First-principles data

LDA gives Hf2Ni12Si7 (P-3) a computed bandgap of 0.0 eV.
vdW-DF2 predicts that V2Ir3Zn (P4/mmm) has a computed bandgap of 0.0 eV.
M05-2X predicts that C10H6S2 (P-1) (at 3 GPa) has a computed bandgap of 5.3 eV.
r2SCAN+D3(BJ) gives AlAsIn3P3 (Cm) (+2.4% biaxial strain parallel to (010), zero out-of-plane strain) a computed bandgap of 1.0 eV.